Simulation summary

Substitutional Mn solute on the Pt site at a coherent (111) twin boundary in Pt in Fm-3m, cubic was studied in RPBE on r²SCAN geometries (remark: not checked against measurements), where its E_seg at the site nearest the fault plane, negative for binding equals 0.021 eV and its ΔE_seg (most favorable site near the fault, negative = segregation favored) equals -0.023 eV.
Within r²SCAN+rVV10, tetrakis(dimethylamido)molybdenum adsorbed on W(110) (clean surface) (supercell area of 1.13 nm²) (remark: a lower, reacted state exists; the adsorbed molecule has a nearly broken bond) is found to have a molecular adsorption energy (negative if bound) of -4.86 eV.
one He atom on free-standing monolayer 1H-WSe2 with two Se vacancies, one in each face and as close as they can be (translocation transition state) was studied in r²SCAN+rVV10 (remark: bonds of the sheet break open), where its highest harmonic normal-mode frequency of the guest with all host atoms fixed equals 781 1/cm and its harmonic vib. freq. of the guest (2nd highest, frozen host) equals 680 1/cm.
Within HSE06-D3(BJ)//r²SCAN+rVV10, the reaction PCl3 → PCl2* + Cl* on amorphous Al2O3 with 7.2 OH per nm² (1.11 nm² cell) (remark: not checked against measurements; one patch of a glass that a learned potential made; other bonds change too; the slab has a lower form) is found to have an E(adsorbed products) − E(separated reactants), with the surface annealed of -1.09 eV.
the transition state of the gas-phase silylation Ir(Me-amd)(CO)2 + SiH4 → Ir(SiH3)(CO)2 + HMe-amd (singlet path, step 2 of 2; HMe-amd: N,N'-dimethylacetamidine, Me-amd: N,N'-dimethylacetamidinate) was studied in ωB97X-D3(BJ), where its separation of the hydrogen and nitrogen atoms between which the reaction forms a bond equals 1.60 Å and its MBO of the H–N bond that forms in the reaction equals 0.19.
The band of the bend of OH bonded to Hf (one mode per cell) at the reacting site before the step O-H* + SiMe2(NMe2)2 → O-SiMe2(NMe2)* + HNMe2 on hydroxylated monoclinic HfO2(-111), with 2.3 terminal OH and 2.3 bridging OH per nm² (1.3 nm² cell) was studied in r²SCAN+rVV10 (remark: not checked against measurements), where its IIR per cell (E ⊥ surface) equals 26 km/mol.
Within LAK on r²SCAN geometries, a Ga atom (bonded to 4 O at 1.80 to 1.86 Å) (the higher in coupling of 2 such) in amorphous mixed oxide of indium, gallium and zinc in the atomic proportions 1:3:2 (quenched structure 4, no defects) (remark: such values missed their lab check; a learned potential made the glass) is found to have a ⁷¹Ga quadrupole coupling constant (C_Q) of 19.8 MHz.
Within r²SCAN+rVV10, WOCl4 adsorbate on a hydroxylated monoclinic ZrO2(-111) surface with a bridging OH coverage of 4.5 per nm² (molecular adsorption, coverage 0.75 nm⁻²) (remark: not checked against measurements; a bond of the surface opens) is found to have an adsorption energy, defined as E(adsorbate/surface) − E(surface) − E(free adsorbate) of -2.58 eV.